First-principles data

PBEsol on HSE06 geometries run on 4H-carborundum, C_{Si}-Ga_{Si}, 4H polytype, charge 0, spin 1/2, on the hexagonal site of Si and the quasi-cubic site of Si, about Cs symmetry, nucleus: C with 4 C at 1.59 to 1.68 Å, part of the defect, 1.59 Å from the atom with the most spin finished: A_iso(¹³C) = -9.30 MHz, b(¹³C) (where A∥ = a + 2b) = 1.00 MHz, net spin within the atom's Voronoi cell = 0.004 electrons